r2SCAN+rVV10 predicts that K2MnI3Cl3 (Fmm2) (remark: doubtful: it includes the strain energy of another functional's geometry) has an energy of mixing from K2MnCl6 and K2MnI6 in the Fm-3m structure of 22.09 meV/atom.
DFT-HSE06 gives K2MnI2Cl4 (I4/mmm) (remark: doubtful: the cell and its end members may not have kept one structure) an energy of mixing from K2MnCl6 and K2MnI6 in the Fm-3m structure of 14.81 meV/atom.